With r2SCAN+D3(BJ), we obtain for a neutral He interstitial in Ag2Cu (P4/mmm) (24-atom cell, Ag-rich) an E_f of 3.1 eV.

With DFT (PBEsol), we obtain for a neutral missing Al atom in ordered In₀.₅GaAl₀.₅O₃ (R3̄, No. 148) (40-atom cell, from the pure elements) an E_f of 12.5 eV.

With SG4, we obtain for a neutral native Nb interstitial in KBa₃Nb₄O₁₂ (P4/mmm, No. 123) (40-atom cell, from the pure elements) (remark: doubtful: it includes the strain energy of another functional's geometry) an E_f of 6.2 eV.

Calculations on neutral interstitial H in ordered Mg₀.₄Cd₀.₆S₀.₆Te₀.₄ (Cm, No. 8) (30-atom cell, from the pure elements) with vdW-DF3-opt2 (remark: doubtful: it includes the strain energy of another functional's geometry) yield an E_f of 0.9 eV.

With MS-B86bl, we obtain for a neutral native F interstitial in BaO₂F (R3m, No. 160) (32-atom cell, from the pure elements) (remark: doubtful: it includes the strain energy of another functional's geometry) an E_f of -1.4 eV.

Calculations on a neutral missing N atom (site 2 of 2) in Zr₃N₂ (R3m, No. 160) (35-atom cell, N-rich) with r2SCAN meta-GGA yield an E_f of 3.2 eV.

Calculations on a neutral C vacancy (next to 3 Nb and 3 Ti) in Ti2WNb2C5 (R3m) (40-atom cell, from the pure elements) with MACE-MPA-0 (machine-learned potential) yield an E_f of 0.4 eV.

Calculations on a neutral O interstitial in LuH3 (P-3c1) (24-atom cell, H-rich) with SevenNet-l3i5 (machine-learned potential) yield an E_f of -3.1 eV.

Calculations on a neutral Au-on-Sb antisite (next to 2 Co) in Co3AuSb12 (R-3) (32-atom cell, from the pure elements) with MACE-MPA-0 (machine-learned potential) yield an E_f of 1.0 eV.

Calculations on a neutral missing Au atom in AuAgIn₄ (P4/mmm, No. 123) (24-atom cell, from the pure elements) with HSE06 hybrid DFT (remark: doubtful: it includes the strain energy of another functional's geometry) yield an E_f of 1.2 eV.

Calculations on a neutral missing As atom in BaRu₂AsP (I4mm, No. 107) (25-atom cell, from the pure elements) with DFT (PBEsol) yield an E_f of 4.4 eV.

Calculations on a neutral Mn-on-Ni antisite defect (site 2 of 5) in MoMnNi₁₄ (P4/mmm, No. 123) (32-atom cell, from the pure elements) with r2SCAN meta-GGA yield an E_f of -0.8 eV.

Calculations on a neutral missing Sn atom (site 1 of 4) in ordered Sn₆Ge₀.₅Si₀.₅O₈ (P3m1, No. 156) (30-atom cell, from the pure elements) with HSE06 hybrid DFT (remark: doubtful: it includes the strain energy of another functional's geometry) yield an E_f of 3.8 eV.

With r2SCAN+D4, we obtain for a neutral Se vacancy in Cs5AuO2Se (P4/mmm) (36-atom cell, from the pure elements) (remark: doubtful: it includes the strain energy of another functional's geometry) an E_f of 4.2 eV.

Calculations on a neutral missing S atom (next to 1 Ca, 1 Sr and 2 Y) in ordered Sr₀.₅Ca₀.₅Y₂S₄ (R3m, No. 160) (28-atom cell, from the pure elements) with r2SCAN+rVV10 yield an E_f of 5.1 eV.

Calculations on a neutral Ti-on-Cu antisite defect (4-fold site) in Ti₃Cu₃S₈ (R3̄m, No. 166) (28-atom cell, from the pure elements) with PET-OMAD-S (machine-learned potential) yield an E_f of -1.8 eV.

With HSE06 hybrid DFT, we obtain for a neutral missing Co atom in CoCuAl (P2₁/m, No. 11) (24-atom cell, from the pure elements) (remark: doubtful: it includes the strain energy of another functional's geometry) an E_f of 1.5 eV.

Calculations on a neutral Sb-on-In antisite defect in In₂GaAl₃Sb₆ (P4̄m2, No. 115) (24-atom cell, from the pure elements) with AM05 (remark: doubtful: it includes the strain energy of another functional's geometry) yield an E_f of 1.5 eV.

Calculations on neutral interstitial C in SrScPt₂In (I4̄m2, No. 119) (25-atom cell, from the pure elements) with r2SCAN+SOC (remark: doubtful: it includes the strain energy of another functional's geometry) yield an E_f of 1.6 eV.

Calculations on a neutral missing Al atom (site 1 of 3) in ordered In₀.₂₅Ga₀.₃₇₅Al₀.₃₇₅Sb (P1, No. 1) (32-atom cell, from the pure elements) with DFT (PBEsol) (remark: doubtful) yield an E_f of 1.8 eV.

With HSE06 hybrid DFT, we obtain for a neutral native Si interstitial in CuRhSiS₄ (Imma, No. 74) (56-atom cell, from the pure elements) (remark: doubtful: it includes the strain energy of another functional's geometry) an E_f of 3.2 eV.

With HSE06 hybrid DFT, we obtain for a neutral O vacancy (next to 2 V) in Sr3HfV2O9 (P-3m1) (30-atom cell, from the pure elements) (remark: doubtful: it includes the strain energy of another functional's geometry) an E_f of 4.3 eV.

With MACE-MPA-0 (machine-learned potential), we obtain for a neutral missing C atom in Ti₆C₂NO₃ (C2/m, No. 12) (36-atom cell, from the pure elements) an E_f of 2.6 eV.

With HSE06 hybrid DFT, we obtain for a neutral Te vacancy (6-fold site) in a sheet of ScTe3 (32-atom cell, Sc-rich) (remark: doubtful: it includes the strain energy of another functional's geometry) an E_f of -0.9 eV.

Calculations on a neutral Zr-on-Co antisite defect in Zr₂Co₆B (Fm3̄m, No. 225) (36-atom cell, from the pure elements) with PET-OMat-S (machine-learned potential) yield an E_f of 1.6 eV.

With HSE06 hybrid DFT, we obtain for a neutral missing Ag atom (site 2 of 2) in Ba₂Ag₂Se₃ (P1̄, No. 2) (28-atom cell, from the pure elements) (remark: doubtful: it includes the strain energy of another functional's geometry) an E_f of 1.4 eV.

With MACE-MPA-0 (machine-learned potential), we obtain for a neutral Sn vacancy in Nb5MoSn2 (P-4m2) (32-atom cell, from the pure elements) an E_f of 3.9 eV.

With r2SCAN meta-GGA, we obtain for a neutral V-on-Fe antisite in VFe2Pt9 (P4/mmm) (48-atom cell, from the pure elements) an E_f of -0.9 eV.

Calculations on a neutral missing O atom (site 2 of 4) in UPb₂TeO₈ (P2₁/c, No. 14) (24-atom cell, from the pure elements) with SevenNet-l3i5 (machine-learned potential) yield an E_f of 2.6 eV.

With HSE06 hybrid DFT, we obtain for a neutral native Mg interstitial in ordered Mg₀.₂₅Zn₀.₇₅Se₀.₂₅Te₀.₇₅ (Pmm2, No. 25) (32-atom cell, from the pure elements) an E_f of 1.2 eV.

With HSE06 hybrid DFT, we obtain for a neutral missing Ti atom (site 2 of 4) in Ti₃NbC₂N₂ (Pm, No. 6) (32-atom cell, from the pure elements) (remark: doubtful: it includes the strain energy of another functional's geometry) an E_f of 4.5 eV.

With PET-OMat-S (machine-learned potential), we obtain for a neutral Ge-on-Si antisite defect (site 8 of 8) in Si₂CGe (Cm, No. 8) (48-atom cell, from the pure elements) an E_f of 0.3 eV.